## polar orthorhombic (Pca21) ZrO2 with Si on 6.25% of the cation sites, (111) film at +1% biaxial strain, one quasi-random Zr30Si2O64 cell, single domain, axis 1 the long one and 3 along the polarization as counted from fluorite
r²SCAN+rVV10 results
remark: the polar phase is strongly distorted
clamped-ion piezoelectric constant e33: 0.50 C/m²
internal-strain part of the piezoelectric constant e33: -1.86 C/m²
clamped-ion elastic constant C33: 442 GPa

## aluminum (Fm-3m, no. 225), pair of substitutional manganese atoms on the Al sublattice, 108-site supercell, 4.87 Å apart, on lattice sites 4.88 Å apart, sharing 2 host neighbours, antiparallel moments
DFT-r2SCAN results
change in the relaxation volume on pairing: 0.6 Å³
largest displacement of a host atom: 0.05 Å
Bader charge of Mn: -0.36 e
shortest Mn-Al distance: 2.77 Å
displacement of Mn off the lattice site: 0.01 Å